Computed values

| formula | symmetry | system | theory | calculated VBM–CBM gap [eV] |
|---|---|---|---|---|
| ThICl₃ | I2₁2₁2₁, No. 24 | - | HSE | 3.88 |
| Th₃MgRh₂Pb₃ | P6₃mc, No. 186 | - | r²SCAN | 0.00 |
| Lu(OH)₂Br | P2₁/m, No. 11 | - | HSE | 5.37 |
| Ti4WSi3 | P-31m | no spin | GGA-PBE | 0.00 |
| PtPb₃Bi | P4₂/mnm, No. 136 | - | r2SCAN+rVV10 | 0.00 |
| CaO₂ (calcium peroxide) | Pna2₁, No. 33 | - | an optimally tuned hybrid | 7.77 |
| BaIr2Se4 | P21/m | - | HSE | 1.87 |
| Li₂Fe₂TeSe₃ | C2, No. 5 | - | r²SCAN | 0.90 |
| CaCO3 | P213 | - | GGA-PBE | 4.84 |
| BeBO₂Br | P2₁, No. 4 | - | HSE | 4.42 |
| Na3Bi2(PO4)3 | P63/m | - | DD-r2SCANH with spin-orbit coupling | 5.49 |
| Pb₂Bi₄Sb₂Te₁₁ | R3m, No. 160 | - | HSE06 with spin-orbit coupling | 0.13 |
| MnO₃ (manganese(VI) oxide) | Pm3̄m, No. 221 | spin-restricted | r2SCAN+U | 0.00 |
| RbAuTe | Pmma, No. 51 | - | DD-r2SCANH with spin-orbit coupling | 1.93 |
| KCdAu₃(CN)₆ | P312, No. 149 | - | r2SCANh | 3.07 |
| Rb2TiO3 | Cmcm | - | HSE | 5.23 |
| RbSiF₅ | I4̄, No. 82 | - | HSE | 8.71 |
| LaAcSeS₂ | Pnma, No. 62 | - | HSE | 1.73 |
| Rb₂AgIrBr₆ | I4/m, No. 87 | - | HSEsol | 2.23 |
| Tl₃NbO₄ | R3m, No. 160 | - | HSE | 3.13 |
| Na5Mg3Mn2Se10 | C2/m | - | GGA-PBEsol | 0.00 |
| K₂LuTe₂Cl | P6₃/mmc, No. 194 | - | r2SCAN+rVV10 | 1.76 |
| SbOF (antimony(III) oxyfluoride) | P2₁2₁2₁, No. 19 | - | HSE | 4.89 |
| LuScCo₄B₄ | P4/mmm, No. 123 | - | r²SCAN | 0.00 |